Simulation summary

According to TASK, Al_Hf near the a-HfO2/a-InGaZn4O7 interface (1.0 Å deep in the a-HfO2 layer measured from interface 1, bonded to 5 O) (remark: one site in one model; a metastable level in HSE06; the glass itself may hold the carrier; involves a charge at which the stack's own anions bond to each other; not converged with the cell's size; the same calculation in HSE06 missed its lab check) has a defect level (+1/0) above EV of a-InGaZn4O7 of 0.53 eV.